Computed values

Task: estimate the r²SCAN+U result for Cs2F6MnPb in Fm-3m, #225.
Answer: largest spin moment within a sphere 4.26 μB

Q: What does r²SCAN+U give for Cr3CsO8 in Pnma, #62?
A: The largest spin moment within a sphere is 2.31 μB and the best other order less best altermagnet is -6.9 meV per magnetic atom.

Task: estimate the r²SCAN+U+rVV10 result for Cl3CrTl in Pnma, #62.
Answer: largest spin moment within a sphere 3.42 μB and best other order less best altermagnet -6.2 meV per magnetic atom

Q: What does DFT-r2SCAN give for CuLa4O7 in C2/m, #12?
A: The largest spin moment within a sphere is 0.45 μB.

Task: estimate the r²SCAN+U result for Ba2Cu3O8Pb2Y in P2221, #17.
Answer: largest spin moment within a sphere 0.59 μB, mean spin splitting in the top 1 eV of filled states 0.003 eV, mean spin splitting in the bottom 1 eV of empty states 0.00 eV and best other order less best altermagnet 0.0 meV per magnetic atom

Task: estimate the DFT-r2SCAN result for NiRh4V5 in Pmmm, #47.
Answer: largest spin moment within a sphere 1.10 μB

Task: estimate the DFT-r2SCAN result for Mn4ZnZr5 in P4/mmm, #123.
Answer: largest spin moment within a sphere 3.70 μB

Task: estimate the DFT-r2SCAN result for AlHf3Mn8 in P3m1, #156.
Answer: largest spin moment within a sphere 3.08 μB